DFT results

1. WSSe (Pmma), sheet, 1 layer: DFT (r2SCAN) electron effective mass 0.35 m_e